r2SCAN run on In at the (11-22)[1-100] symmetric tilt grain boundary in hcp Ru, substituting on the most open Ru site, one solute atom per 0.95 nm² (remark: this method missed its lab check) finished: solute segregation energy, referenced to a substitutional site in bulk Ru (negative values favour segregation) = -0.59 eV